Q: What does r2SCAN+rVV10 give for a surface Mo atom (bonded to 10 Mo, and to 2 O of the adsorbate; 0.1 Å above the adsorbate-free surface's top heavy atom; one of 2 alike) beside reacted RuO4 (split into ORu (on Mo) and 3 × O (on Mo)) on bare Mo(110) (coverage 0.89 per nm²) (remark: other products may be lower)?
A: The shortest Mo–Mo bond is 2.66 angstrom, the d_max(Mo–Mo) is 3.22 angstrom, the length of the shortest molybdenum–oxygen bond to the adsorbate is 2.04 angstrom and the longest surface–adsorbate Mo–O bond is 2.18 angstrom.